heavily indium-doped ZnSe (F-43m, 1.4×10²¹ dopant atoms/cm³ on 6.25% of the zinc sites) (periodic charge-neutral doping, pristine r2SCAN lattice constants, SOC not included) was studied in LAK on r2SCAN geometries (remark: not checked against measurements; its carriers are neither clearly free nor bound), where its mean energy of the minority-spin In s level in the conduction band (above the valence band edge) equals 3.07 eV, its bottom of the minority-spin In s level in the conduction band (above the valence band edge) equals 2.88 eV, its top of the minority-spin In s level in the conduction band (above the valence band edge) equals 3.14 eV, its filling of the minority-spin In s level in the conduction band equals 0.0 % and its share on In of the minority-spin In s level in the conduction band equals 42 %.